Computed values

We ran r2SCAN+SOC on C16H16O5S (P-1) and found that its spin splitting of the valence band is 0.00 meV, its linear spin-splitting coefficient for holes is 0.00 eV Å, its SOC-induced conduction-band spin splitting is 0.00 meV and its CB spin-splitting coefficient α is 0.00 eV Å.